DFT results

formula & case & theory & remark & ΔE_max of the proposed path (covered − clean surface, gas-phase reference) [eV] \\
\hline
reaction Ru(CO)2* → Ru(CO)* + CO* on Ru/Si-terminated CsCl-type RuSi(110) precovered with 8.2 SiCl per nm² & supercell area of 0.97 nm² & r2SCAN+rVV10//rev-vdW-DF2 & the same calculation in rev-vdW-DF2 missed its lab check on clean surfaces' barriers; the layer has a lower arrangement that the search missed; the barrier may be too high, as the path starts above the reactants' lowest state; the surface itself rearranges; the layer rearranges into a higher form than its reference, and a lower one may exist; the search may have missed a lower arrangement of the layer; the layer is metastable; no saddle was found on the path & 0.75 \\